Simulation summary

With DFT (PBEsol), we obtain for filled β-cristobalite-type CsTaN2 [Fd-3m] (remark: without LO-TO splitting) a highest phonon wavenumber at q = 0 (without LO–TO splitting) of 1121 1/cm. With DFT (PBEsol), we obtain for AgPAsN [C2] a volume of 16.3 Å3/atom. Calculations on HfSn2PtS8 [P2/m] (on the lattice of HfSn2PtSe8) with SCAN+rVV10 yield a calculated smallest valence-to-conduction band gap at the same k-point of 1.050 eV. With hybrid DFT (HSE06), we obtain for Zn2SeO [P-4m2] a lattice parameter along the a axis of 3.728 Å, a unit-cell edge length c of 9.577 Å, a volumetric mass density of 5.633 g cm⁻³ and a mean distance to the closest neighbouring atom of 2.184 Å. With optB88-vdW, we obtain for C7H6N4Te [P-1] an average electron effective mass of 4.06 mₑ. Calculations on VPtSe4 [C2/m] with r2SCAN+rVV10 yield a calculated energy gap of 0.00 eV. With rev-vdW-DF2, we obtain for bismuthinite (Bi2S3) [Pnma] (-2% uniaxial strain along [001]) a harmonic average of the effective mass of holes over crystal directions of 0.837 mₑ, a strain energy of 1.834 meV/atom and a tension-positive uniaxial stress of -1.149 GPa. Calculations on ordered Hf0.5Zr0.5O2 [P-4m2] with rev-vdW-DF2 yield a calculated smallest valence-to-conduction band gap at the same k-point of 4.414 eV. Calculations on NaBrF2 [R-3m] (-3.6% biaxial (0001) strain at constant perpendicular cell length) with DFT (r2SCAN) yield a median optical transition energy of 8.687 eV, a strain energy of 10.82 meV/atom and a mean in-plane stress σ_∥ (positive = tensile) of -2.627 GPa. Calculations on LiCdInSe3 [Cm] (biaxially strained by +1% in the (010) plane) with hybrid DFT (HSE06) yield a calculated energy gap of 1.96 eV. With r2SCAN+D3(BJ), we obtain for BiSeI [P21/m] (+0.5% biaxial strain in the (100) plane) a lattice parameter along the a axis of 6.758 Å, a b-axis lattice constant of 4.247 Å, a unit-cell edge length c of 7.564 Å, a volumetric mass density of 6.352 g cm⁻³, a mean distance to the closest neighbouring atom of 2.950 Å and a shortest I nearest-neighbour distance of 3.244 Å. Experiment gives unstrained BiSeI (Pnma) a density of 7.16 g/cm³ (298 K, X-ray). With hybrid DFT (HSE06), we obtain for Cs3H2F [Cmmm] a formation enthalpy of -1.02 eV atom⁻¹. With MACE-MPA-0 (machine-learned potential), we obtain for Zr4InBi [Cmmm] (biaxially strained by +3% in the (100) plane) a volume of 23.7 Å3/atom. With hybrid DFT (HSE06), we obtain for Sc2RePt3Si4 [P-4m2] a volume of 16.2 Å3/atom. With DFT (PBEsol), we obtain for Y2Zr2Rh3 [R-3m] a calculated energy gap of 0.00 eV. Calculations on Te3Se4 [C2/m] (under 3 GPa) with r2SCAN+D3(BJ) yield a calculated energy gap of 0.00 eV. With DFT (r2SCAN), we obtain for Y8CoAg2 [C2/m] (-0.75% uniaxial strain along [001]) an electronic DOS in a window of about ±0.4 eV centered on the Fermi energy of 0.873 states/eV per atom, a strain energy of 0.282 meV/atom and a tension-positive uniaxial stress of -0.440 GPa. Calculations on rock-salt TiC [Fm-3m] (-0.5% uniaxial strain along [110]) with GFN1-xTB (tight binding) yield a strain energy of 0.256 meV/atom and a tension-positive uniaxial stress of -1.798 GPa. Calculations on ordered Ti4Si0.5Ge0.5C2S [Imm2] with vdW-DF3-opt2 yield an electronic DOS in a window of about ±0.4 eV centered on the Fermi energy of 0.380 states/eV per atom. With DFT (PBEsol), we obtain for RbAgHgSe2 [I-4m2] a lowest zone-center optical phonon frequency (negative if imaginary) of 36.70 1/cm. With DFT (PBEsol), we obtain for SiC [P3m1] (uniaxial strain ε = -2% along [1-100]) a harmonic average of the effective mass of holes over crystal directions of 0.622 mₑ, a median optical transition energy of 7.253 eV, a strain energy of 6.145 meV/atom and a tension-positive uniaxial stress of -9.464 GPa. Experimentally, unstrained SiC (6H, P63mc) has a hole mass of 1 m_e. Calculations on Zn4InGaO7 [P6_3/mmc] with MACE-MPA-0+D3(BJ) (machine-learned potential) yield a bulk modulus of 144 GPa. With PET-MAD-S 1.6 (machine-learned potential), we obtain for Mg2SnCdS4 [C2/m] (at the lattice parameters of Mg2SnCdSe4) a bulk modulus of 38 GPa. Calculations on CaEuFe4Si4 [Cmmm] (-3% biaxial (010) strain at constant perpendicular cell length) with PBEsol+SOC (remark: doubtful: the average over energy may be far from the value at the Fermi level itself, and can even change the other way) yield an electronic DOS in a window of about ±0.2 eV centered on the Fermi energy of 1.284 states/eV per atom. With PET-OMat-S+D3(BJ) (machine-learned potential), we obtain for CuSbSeTe [R-3m] a shear modulus (VRH average) of 14.79 GPa, a Young's modulus (Voigt–Reuss–Hill average) of 39.76 GPa, a C11 of 74.51 GPa, a C12 of 34.17 GPa, a C13 of 27.54 GPa and a C33 of 59.62 GPa. With LC-ωPBE, we obtain for Ta2O5 [Pnma] a calculated energy gap of 9.65 eV. Measurements on Ta2O5 (phase not stated) find a band gap of 4.2 eV (300 K). Calculations on Fe8GaN4 [I4/m] with hybrid DFT (HSE06) yield a magnetic moment of 2.00 μB per atom. Calculations on Cs3PO2S2 [Imm2] with DFT (PBEsol) yield a volumetric mass density of 3.696 g cm⁻³, a mean distance to the closest neighbouring atom of 2.280 Å, a lattice parameter along the a axis of 6.694 Å, a b-axis lattice constant of 10.20 Å, a unit-cell edge length c of 6.922 Å and an average distance from the P site to its 2 nearest neighbors of 1.546 Å. Calculations on Ti2Pt2In [P4/mbm] with PET-OMat-S (machine-learned potential) yield a volume of 17.4 Å3/atom. With DFT (LDA), we obtain for Ni2Cu [P-3m1] (+1.5% biaxial strain in the (0001) plane) a magnetic moment of 0.28 μB per atom. With DFT (PBEsol), we obtain for WPtNi2Al4 [R3m] (+2.25% uniaxial strain along [11-20]) a volume of 13.3 Å3/atom. With DFT (r2SCAN), we obtain for NaNi2In2 [C2/m] a Debye temperature (elastic) of 234.0 K.